{"compound": "HfZrMo4O16", "space_group": "C2", "method": "DFT (PBEsol)", "volume [Å³ per atom]": 12.8}
{"compound": "GeH3BCl5NSi", "space_group": "P21/m", "system": "at 2 GPa", "method": "r2SCAN+D3(BJ)", "hole mass (harmonic mean over directions) [m_e]": 2.130}
{"compound": "Hg₂Cs₂Br₂I₃Cl", "space_group": "Pm, No. 6", "system": "uniaxially strained by +0.8% along [001]", "method": "r2SCAN meta-GGA", "energy relative to the unstrained cell [meV/atom]": 0.011, "uniaxial stress, positive in tension [GPa]": 0.045}
{"compound": "Rh₂Sr₂GeSi", "space_group": "P4mm, No. 99", "system": "(001) in-plane biaxial strain of -2%", "method": "r2SCAN meta-GGA", "density of states within about 0.2 eV of the Fermi level [states/eV per atom]": 0.484, "mean in-plane stress, positive in tension [GPa]": -2.954}